DFT results

compound & space group & system & functional & result \\
\hline
ReVB₂ & Amm2 & - & HSE06 & lowest optical-branch frequency at the BZ center (negative for an imaginary mode) 238.7 cm⁻¹ \\
Sc₄InAl & P6̄m2 & - & PBEsol & lowest optical-branch frequency at the BZ center (negative for an imaginary mode) 77.33 cm⁻¹ \\
Ga₃In₂As₄Sb & Cm & - & r²SCAN & lowest optical-branch frequency at the BZ center (negative for an imaginary mode) 50.79 cm⁻¹ \\
Ag₅Al & P4/mmm & ε = +1.5% along [100], all other strain components zero & r²SCAN & lowest optical-branch frequency at the BZ center (negative for an imaginary mode) 53.69 cm⁻¹ \\
Li₂Lu₂STe₃ & C2 & - & MACE-MPA-0 (machine-learned potential) & lowest optical-branch frequency at the BZ center (negative for an imaginary mode) 33.12 cm⁻¹ \\
GeAs2Te4 & R-3m & - & rVV10 & lowest optical-branch frequency at the BZ center (negative for an imaginary mode) -70.14 cm⁻¹ \\
Zr2RuSi2 & Immm & -1% uniaxial strain along [001] & PET-OMat-S (machine-learned potential) & lowest optical-branch frequency at the BZ center (negative for an imaginary mode) 159.9 cm⁻¹ \\
Ta₂Al & I4/mmm & - & rev-vdW-DF2 & lowest optical-branch frequency at the BZ center (negative for an imaginary mode) 144.1 cm⁻¹ \\
rhombohedral Se & R-3 & at 6 GPa & r2SCAN+D3(BJ) & lowest optical-branch frequency at the BZ center (negative for an imaginary mode) 99.42 cm⁻¹ \\
CdHg₂Zn₂S₅ & I4̄m2 & with the lattice vectors of CdHg₂Zn₂Se₅ & MACE-MPA-0 (machine-learned potential) & lowest optical-branch frequency at the BZ center (negative for an imaginary mode) 21.00 cm⁻¹ \\
Hg2CuTi-type Ti₂CoSi & - & - & r²SCAN & lowest optical-branch frequency at the BZ center (negative for an imaginary mode) 215.2 cm⁻¹ \\
LaNiSi & I4₁md & - & HSE06 & lowest optical-branch frequency at the BZ center (negative for an imaginary mode) 63.03 cm⁻¹ \\
Ti₅CuAl₄ & P4/mmm & - & PBEsol & lowest optical-branch frequency at the BZ center (negative for an imaginary mode) 82.32 cm⁻¹; e-ph resistivity at 300 K (I ∥ ab) 19.30 μΩ cm; phonon-induced electrical resistivity in the c direction at 300 K 43.61 μΩ cm; electron-phonon coupling constant λ 0.326; electron mean free path at 300 K 5.403 nm \\
RbMgSbI₆ & P312 & 4 GPa & PBEsol & lowest optical-branch frequency at the BZ center (negative for an imaginary mode) -30.02 cm⁻¹; ε∞ (isotropic average) 5.599; direction-averaged n(0) 2.366; birefringence n∥ − n⊥ relative to the optic axis -0.115 \\
Ti₅VNiPd & Pmm2 & biaxially strained by +4.5% in the (100) plane & PBEsol & lowest optical-branch frequency at the BZ center (negative for an imaginary mode) 130.5 cm⁻¹ \\
Ba₂LaFeO₆ & Fm3̄m & with the lattice vectors of Ba₂ScFeO₆ & HSE06 & lowest optical-branch frequency at the BZ center (negative for an imaginary mode) -53.20 cm⁻¹ \\
CdZn3Se3Te & P3m1 & +1.5% uniaxial strain along [11-20] & PBEsol & lowest optical-branch frequency at the BZ center (negative for an imaginary mode) 26.73 cm⁻¹ \\
NiCu₃Al₂ & P3̄m1 & - & EAM (force field) & lowest optical-branch frequency at the BZ center (negative for an imaginary mode) 39.03 cm⁻¹ \\
KRb₂CuO₂ & I4/mmm & - & SevenNet-l3i5 (machine-learned potential) & lowest optical-branch frequency at the BZ center (negative for an imaginary mode) 62.65 cm⁻¹ \\
RbKPb₂Sb₂ & P4mm & - & MACE-MPA-0 (machine-learned potential) & lowest optical-branch frequency at the BZ center (negative for an imaginary mode) 30.17 cm⁻¹ \\
Sc₂ZnHfO₆ & R3 & - & MACE-MPA-0+D3(BJ) (machine-learned potential) & lowest optical-branch frequency at the BZ center (negative for an imaginary mode) 116.4 cm⁻¹ \\
Au₅Pt₃ & P4/mmm & - & MACE-MPA-0 (machine-learned potential) & lowest optical-branch frequency at the BZ center (negative for an imaginary mode) 28.74 cm⁻¹ \\
Ti3Co2Cu & P4/mmm & -3% biaxial strain in the (001) plane & PBEsol & lowest optical-branch frequency at the BZ center (negative for an imaginary mode) 92.78 cm⁻¹ \\
TlHHfF₆ & P1 & - & HSE12 & lowest optical-branch frequency at the BZ center (negative for an imaginary mode) 30.63 cm⁻¹ \\